Computed values

r²SCAN run on cubic GaAs [F-43m], carbon on the gallium sublattice at the Ga-core Lomer dislocation, Burgers vector 1/2⟨110⟩, line along ⟨110⟩, glide plane (001), core structure: 5/7 ring, one defect per 16.0 Å of line (remark: this method missed its lab check in Si; includes the potential of a charged line, which depends on the cell; the crystal between the cell's cores is strongly sheared) finished: binding energy to the dislocation (positive if they attract, Fermi level 0.24 eV above the valence band) = 2.16 eV, binding energy to the dislocation (positive if they attract, Fermi level 0.37 eV above the valence band) = 2.16 eV
HSE06 on r2SCAN geometries run on cubic SiC [F-43m], O_C at the C core of the 30° Shockley partial dislocation, Burgers vector 1/6⟨112⟩, line along ⟨110⟩, glide plane (111), core structure: glide set, with its core atoms paired along the line, one defect per 12.3 Å of line (remark: the same calculation in r2SCAN missed its lab check in Si) finished: binding energy to the dislocation (positive if they attract, Fermi level 0.53 eV above the valence band) = 2.02 eV, binding energy to the dislocation (positive if they attract, Fermi level 2.23 eV above the valence band) = 4.20 eV
HSE06 on r2SCAN geometries run on cubic InP [F-43m], substitutional Ni on the In site at a perfect screw dislocation, Burgers vector 1/2⟨110⟩, line along ⟨110⟩, core structure: glide set, reconstructed with a double period, one defect per 16.7 Å of line (remark: the same calculation in r2SCAN missed its lab check in Si) finished: binding energy to the dislocation (positive if they attract, Fermi level 0.55 eV above the valence band) = 1.00 eV, binding energy to the dislocation (positive if they attract, Fermi level 1.25 eV above the valence band) = 0.22 eV
r²SCAN run on hexagonal GaN [P63mc], sodium on the gallium site at the undissociated basal-plane screw dislocation, Burgers vector 1/3⟨11-20⟩, line along ⟨11-20⟩, core structure: shuffle set, in the middle of a six-membered ring, one defect per 12.7 Å of line (remark: this method missed its lab check in Si) finished: binding energy to the dislocation (positive if they attract, Fermi level 0.16 eV above the valence band) = 2.03 eV, binding energy to the dislocation (positive if they attract, Fermi level 2.15 eV above the valence band) = 1.57 eV
dielectric-dependent r2SCAN hybrid on r2SCAN geometries run on Si [Fd-3m], Ni on Si's site at the Frank partial of vacancy type, Burgers vector 1/3⟨111⟩, line along ⟨110⟩, fault plane (111), core structure: 5/7 ring, with every atom fourfold, one defect per 15.4 Å of line (remark: the same calculation in r2SCAN missed its lab check) finished: binding energy to the dislocation (positive if they attract, Fermi level at mid-gap, charge 0 at the core and -1 in the bulk) = 1.98 eV